Calculated properties

We ran GW (G0W0@PBE) on tetragonal Na2CaOF2 (space group P4/mmm) (+1% uniaxial deformation along [001]) and found that its calculated energy gap is 4.5 eV.
When orthorhombic ordered Hf0.75Zr0.25O2 (space group Pmm2) (+2.4% equibiaxial strain in (100), other strain components zero) is calculated with DFT-PBE, the strain energy is 12.90 meV/atom and the mean in-plane stress σ∥ (positive = tensile) is 7.433 GPa.